DFT results

Within DFT (r2SCAN), orthorhombic SrHfO$_3$ in No. 62 is found to have a computed least direct gap slope with log volume of -1.51 eV and a hydrostatic bulk modulus of 167 GPa.

Sc$_2$HfN$_3$ in No. 164 was studied in DFT (r2SCAN), where its colour CIELAB (L*) equals 45, its colour CIELAB (a*) equals 69, its colour CIELAB (b*) equals -1 and its colour CIELAB (C*) equals 69.

SnGe3Te4 in Pmn21 was studied in r2SCAN+rVV10 shifted to the HSE06 gap, where its refractive index at long wavelengths equals 6.17, its electronic permittivity equals 38.1, its refractive index at 589 nm equals 4.64, its birefringence at long wavelengths equals 1.446, its birefringence at 589 nm equals 3.084 and its onset of direct absorption at 1 per μm equals 0.79 eV.

Within DFT (r2SCAN), IrTe2 in Pa-3 is found to have an absorption of a small sphere in water (400 to 700 nm) of 7.3 μm²/μm³ and an absorption of a small sphere in water (700 to 1350 nm) of 9.2 μm²/μm³.

BaCaAu in No. 61 was studied in DFT (r2SCAN), where its mean Bader basin volume (Ba) equals 36.6 Å³, its mean Bader basin volume (Ca) equals 19.5 Å³ and its mean Bader basin volume (Au) equals 52.5 Å³.

BaPd$_2$Ge$_2$ in No. 129 was studied in DFT (r2SCAN), where its nearest neighbours (Pd–Ge) equals 2.55 Å and its nearest neighbours (Ba–Ge) equals 3.42 Å.

RbSbP$_2$S$_6$ in No. 4 was studied in r2SCAN+rVV10, where its electron effective mass equals 2.50 m_e.

Within DFT (r2SCAN), Nb2VS4 in C2/m is found to have a magnetic moment of 0.00 μB/atom.